According to r2SCAN, PbSn2Cd3Na3K3S12 (C2, monoclinic) has an average electron effective mass of 0.56 m₀.
At the PET-MAD-S 1.6+D3(BJ) (machine-learned potential) level, a 2D sheet of HgCdAsBr (Pmma, orthorhombic) (2L) shows an energy of cleavage of 0.4 J/m².
According to PET-OMat-S (machine-learned potential), the ThCr2Si2-type Fe2TbGe2(100) surface (I4/mmm, tetragonal) (d_slab = 4.0 Å) has a surface energy per unit area of 1.4 J/m².
At the r2SCAN level, substitutional Ge on the In site (Ge_In) in InPt2Ba5 (Fmmm, orthorhombic) (site fraction 1/4) shows an energy of substitution of -0.2 eV.
According to HLE16, Sc2CrH6 (Fm-3m) (remark: doubtful) has a reciprocal of the direction-averaged inverse hole effective mass of 4.373 m₀.
At the r2SCAN level, the (010) face of PbTiO3 (lead titanate) (C2/m, monoclinic) (d_slab = 3.8 Å) shows a calculated min. direct gap of 3.410 eV.
According to PBEsol, substitutional Cu on the Ni site (Cu_Ni) in NiBa3O4 (R-3c, rhombohedral) (site fraction 1/4) has a M_tot per cell of 7 μ_B and a largest single-site spin moment (m_max) of 1.269 μ_B.
According to vdW-DF2, the ordered Cd0.2Zn0.8S0.6Se0.4(100) surface (I-4m2, tetragonal) (d_slab = 7.8 Å) has an ionisation energy of 5.8 eV.
According to HISS, the (101) surface of InGaTe2 (I4/mcm) (13.0 Å film) (remark: doubtful: it includes the strain energy of another functional's geometry) has a surface energy per unit area of 0.3 J/m².
At the PBEsol level, substitutional O on the S site (O_S) in stannite-type HgCu2GeS4 (site fraction 1/16) shows an energy of substitution of -0.6 eV.
At the LDA+U level, substitutional Ba on the K site (Ba_K) (12-fold site) in CrK3O8 (I-42m, tetragonal) (site fraction 1/6) shows a M_tot per cell of 3 μ_B and a largest single-site spin moment (m_max) of 1.753 μ_B.
Measurements on FePd3 (Pm-3m) find an ordered moment of 2.73 μB (AuCu3 type, for Fe, literature value, atomic order possibly incomplete). At the HSE06 level, L12 FePd3 (Pm-3m) shows a D(E) averaged from about 0.4 eV below to about 0.4 eV above EF of 0.376 states/eV per atom, a spin polarization P close to the Fermi level of -35.33 % and a largest single-site spin moment (m_max) of 3.844 μ_B.
According to HSE06, the RhRuTi2(110) surface (Fm-3m, cubic) (d_slab = 6.5 Å) (remark: doubtful) has a D(E) averaged from about 0.2 eV below to about 0.2 eV above EF of 0.495 states/eV per atom.
According to HSE03, the Fe3As(0001) surface (P6_3/mmc, hexagonal) (d_slab = 8.4 Å) has a D(E) averaged from about 0.2 eV below to about 0.2 eV above EF of 0.332 states/eV per atom, a spin polarization P close to the Fermi level of -21.57 % and a largest single-site spin moment (m_max) of 3.242 μ_B.
Measurements on undoped LiNbO3 (R3c) find an optical gap of 3.8 eV (single crystal, approximate, absorption edge at 330 nm). According to DD-RSH-CAM, substitutional La on the Nb site (La_Nb) in ilmenite-type lithium niobate (R-3, rhombohedral) (site fraction 1/8) has a calculated widest gap in the density of states around EF of 6.300 eV and a calculated highest occupied to lowest unoccupied eigenvalue gap of 6.300 eV.
According to HSE06, the AlYC(110) surface (Cmcm, orthorhombic) (d_slab = 9.7 Å) has a D(E) averaged from about 0.2 eV below to about 0.2 eV above EF of 0.377 states/eV per atom.